First-principles data

Within DFT (r2SCAN), tetragonal Ga<sub>3</sub>Y<sub>6</sub>O<sub>2</sub> (space group I4/mmm, #139) is found to have a crystal density of 5.221 g/cc, a mean nearest-neighbour (NN) spacing of 2.505 angstrom, a lattice constant a of 4.617 angstrom, a unit cell dimension c of 23.11 angstrom and a d<sub>avg</sub> (Ga site to first-shell neighbours) of 3.126 angstrom.
Within HSE12s, orthorhombic Na<sub>4</sub>ZnMgSi<sub>2</sub>Se<sub>8</sub> (space group Amm2, #38) (at 2 GPa) is found to have a computed E<sub>gap</sub> of 2.4 eV.
Within AM05, orthorhombic CoRhIrV (space group Pmmm, #47) (at 8 GPa) is found to have an atomic volume of 12 A^3/atom.
Within TPSS, tetragonal ScY<sub>2</sub>BN<sub>4</sub> (space group I-4m2, #119) (remark: doubtful: it includes the strain energy of another functional's geometry) is found to have a formation energy of -0.9 eV/atom.